Simulation summary

SrV2O6(001) [Pnma]/AlInP2(100) [P-4m2] [zincblende (110)] heterostructure
functional: r2SCAN+rVV10 with HSE06 band edges
valence-band edge of the film above that of the substrate: -2.92 eV
conduction-band edge of the film above that of the substrate: -0.90 eV